DFT results

Task: estimate the DFT (r2SCAN) result for Ti<sub>6</sub>MoFe<sub>5</sub> in Cmmm, orthorhombic.
Answer: DOS at the Fermi level 0.64 per eV per atom

Q: What does DFT (r2SCAN) give for Ti2Ta4Nb in P-1?
A: The DOS at the Fermi level is 1.29 per eV per atom.

Task: estimate the DFT (r2SCAN) result for Nb<sub>2</sub>V<sub>3</sub>W in R-3m, rhombohedral.
Answer: DOS at the Fermi level 0.44 per eV per atom

Q: What does DFT (r2SCAN) give for SrMg<sub>3</sub>Si<sub>2</sub> in C2/m, monoclinic?
A: The DOS at the Fermi level is 0.29 per eV per atom.

Q: What does DFT (r2SCAN) give for Pd<sub>5</sub>InBi in P4/mmm, tetragonal?
A: The DOS at the Fermi level is 0.20 per eV per atom.

Q: What does DFT (r2SCAN) give for Sc<sub>3</sub>Zr<sub>2</sub>In in Pmc2<sub>1</sub>, orthorhombic?
A: The DOS at the Fermi level is 0.68 per eV per atom.

Task: estimate the DFT (r2SCAN) result for TiTa<sub>2</sub>Pt in Ama2, orthorhombic.
Answer: DOS at the Fermi level 0.46 per eV per atom

Task: estimate the DFT (r2SCAN) result for ZrNiRhIn in F-43m, cubic.
Answer: DOS at the Fermi level 0.38 per eV per atom

Q: What does DFT (r2SCAN) give for Ti<sub>4</sub>GaSi in P4/mcc, tetragonal?
A: The DOS at the Fermi level is 0.72 per eV per atom.

Q: What does DFT (r2SCAN) give for Sr<sub>2</sub>Pd<sub>6</sub>GaAs in R-3m, rhombohedral?
A: The DOS at the Fermi level is 0.11 per eV per atom.

Task: estimate the DFT (r2SCAN) result for Mg<sub>3</sub>ZnGa in P1, triclinic.
Answer: DOS at the Fermi level 0.34 per eV per atom

Task: estimate the r²SCAN+rVV10 result for Ba<sub>4</sub>InO<sub>2</sub> in Ima2, orthorhombic.
Answer: DOS at the Fermi level 0.25 per eV per atom

Q: What does DFT (r2SCAN) give for Ca<sub>2</sub>RhSn<sub>2</sub> in C2/m, monoclinic?
A: The DOS at the Fermi level is 0.59 per eV per atom.

Task: estimate the DFT (r2SCAN) result for SrPd9Sb2 in I41/amd.
Answer: DOS at the Fermi level 0.42 per eV per atom

Q: What does DFT (r2SCAN) give for Ti4FeRh3 in P4/mmm?
A: The DOS at the Fermi level is 0.76 per eV per atom.

Q: What does DFT (r2SCAN) give for Mg<sub>5</sub>Pd<sub>3</sub> in P-62m, hexagonal?
A: The DOS at the Fermi level is 0.34 per eV per atom.